{"compound": "hydroxylated ZrO₂(-111) in the monoclinic phase, with 4.5 bridging OH/nm²", "system": "tricarbonyl(trimethylenemethane)ruthenium adsorbed on a full inhibitor layer of butylphosphonic acid (bound by BuPO3H2 + OH* → PC4H10O3* + H2O; 4.5 per nm²), 10 Pa gas pressure, 1.33 nm² cell", "method": "transition-state theory on ωB97M-V//r2SCAN+rVV10", "remark": "not checked against measurements; the reference layer relaxed to a lower form; with estimated vibrations", "log10 θ_eq of the intact molecule at 250 °C, neglecting reactions": -7.8}
{"compound": "Co(CH₂CHCH₂)(CO)₂(ads) → Co(CH₂CHCH₂)(CO)(ads) + CO(ads) on CoSi₂(111) with Si termination", "method": "harmonic transition-state theory on r2SCAN+rVV10//rev-vdW-DF2", "remark": "the same calculation in rev-vdW-DF2 missed its lab check on barriers; no saddle, as the path falls straight to the products", "log10 k_fwd (s⁻¹) at 200 °C": 10.1, "log10 k_fwd (s⁻¹) at 300 °C": 10.6, "log10 k_fwd (s⁻¹) at 400 °C": 11.0, "300 °C reverse rate constant per site at unit coverages, log10(k/s⁻¹)": -0.2}
{"compound": "Rh₃Te₂", "space_group": "Cmcm", "system": "r2SCAN-optimized geometry with lattice parameters a < c < b", "method": "GGA-PBEsol", "Sharvin conductance per unit area through the (111) plane [×10¹⁵ S/m²]": 0.566}
{"compound": "ZrCl₄/Si(100)-p(2×2), clean surface with buckled dimers", "system": "coverage 0.85 per nm², reacted: split into ZrCl2 (on Si) and 2 × Cl (on Si), 2 Zr-Cl bonds opened", "method": "RPBE-D3//r2SCAN+rVV10", "remark": "the same calculation in r2SCAN+rVV10 missed its lab check; other products may be lower", "energy of reactive adsorption from the gas phase, negative for exothermic adsorption [eV]": -2.14}